First-principles data

Task: estimate the HSE06 result for monoclinic SnAgCuS2Se [P21] (remark: doubtful: it includes the strain energy of another functional's geometry).
Answer: ΔH_mix relative to Ag2SnS2Se (Cmc21) and Cu2SnS2Se (Cmc21) 1.432 meV/atom

Task: estimate the PBE0 result for triclinic Sn2Ag3CuS4Se2 [P1] (remark: doubtful: it includes the strain energy of another functional's geometry).
Answer: ΔH_mix relative to Ag2SnS2Se (Cmc21) and Cu2SnS2Se (Cmc21) 4.294 meV/atom